{"compound": "IrInO4 (iridium indium oxide)", "space_group": "P21/c, #14", "system": "Cl at the O position (next to 2 In and 1 Ir), 1 in 16", "method": "r²SCAN", "substitution energy [eV]": 1.95}
{"compound": "stishovite (SiO2)", "space_group": "P42/mnm, #136", "system": "Se at the Si position, 1 in 8", "method": "PBEsol+D3", "remark": "doubtful: it includes the strain energy of another functional's geometry", "substitution energy [eV]": 9.34}
{"compound": "Hf6In5Sb", "space_group": "Cmmm", "system": "Cd substituting for In (site 2 of 3), 1 in 15", "method": "GGA-PBEsol", "substitution energy [eV]": 0.34}
{"compound": "SrAl2S4", "space_group": "Cccm", "system": "Zn substituting for Al, 1 in 12", "method": "PET-OMat-S+D3(BJ) (machine-learned potential)", "substitution energy [eV]": 1.77}
{"compound": "La6Ge3I5", "space_group": "P-1, #2", "system": "Cl at the I position (site 2 of 3), 1 in 10", "method": "r2SCAN+D3(BJ)-ATM", "remark": "doubtful: it includes the strain energy of another functional's geometry", "substitution energy [eV]": -0.82}
{"compound": "intermetallic Sc4Co3Zn", "space_group": "P4/mmm, #123", "system": "In at the Zn position, 1 in 4", "method": "GGA-PBEsol", "substitution energy [eV]": -0.09}
{"compound": "β-MoB2", "space_group": "R-3m", "system": "V substituting for Mo, 1 in 8", "method": "HSE06", "substitution energy [eV]": -0.73}
{"compound": "Ag2BiInS4 (silver bismuth indium sulfide)", "space_group": "Pmn21, #31", "system": "Sn at the In position, 1 in 4", "method": "GGA-PBEsol", "substitution energy [eV]": 0.88}
{"compound": "Li2ZnSi (lithium zinc silicide)", "space_group": "P-3m1, #164", "system": "Al at the Zn position, 1 in 18", "method": "GGA-PBEsol", "remark": "doubtful", "substitution energy [eV]": 0.29}
{"compound": "Ta3B2", "space_group": "P4/mbm", "system": "Te substituting for B, 1 in 12", "method": "LDA", "remark": "doubtful: it includes the strain energy of another functional's geometry", "substitution energy [eV]": 4.87}
{"compound": "TiPdSi (titanium palladium silicide)", "space_group": "Pnma, #62", "system": "As at the Si position, 1 in 16", "method": "optB86b-vdW", "remark": "doubtful: it includes the strain energy of another functional's geometry", "substitution energy [eV]": 0.19}
{"compound": "intermetallic TaPt2Ni", "space_group": "Pmmn, #59", "system": "Nb at the Ta position, 1 in 8", "method": "r²SCAN", "substitution energy [eV]": 0.18}